Simulation summary

| formula | symmetry | theory | electron effective mass in the ab plane [m₀] | c-axis electron effective mass [m₀] |
|---|---|---|---|---|
| CaCs$_{6}$Cl$_{8}$ | #148 | r2SCAN+rVV10 | 0.52 | 0.51 |